DFT results

Ag2HgGeTe2S2 in Fmm2
functional: r2SCAN+rVV10
states at Fermi level with spin-orbit coupling: 0.00 per eV per atom

cubic BiMg2O4 in Fd-3m, #227
functional: DFT (r2SCAN)
states at Fermi level with spin-orbit coupling: 0.04 per eV per atom

tetragonal EuOs2P2 in I4/mmm, #139
functional: DFT (r2SCAN)
states at Fermi level with spin-orbit coupling: 0.54 per eV per atom

monoclinic O6Ta2Ti in C2/m, #12
functional: r2SCAN+U
states at Fermi level with spin-orbit coupling: 0.26 per eV per atom